Computed values

* hexagonal SnNaN [P63mc]: HSE06+D3 theoretical least direct gap 2.48 eV, density 5.20 g/cm³, energy above competing phases 33 meV/atom
* rhombohedral WTeO6 [R-3]: HSE06 theoretical least direct gap 3.93 eV
* macedonite (lead titanium oxide): HSE06 theoretical least direct gap 3.58 eV
* orthorhombic PrOS [Cmce]: HSE06 (remark: 4f levels left out) theoretical least direct gap 3.04 eV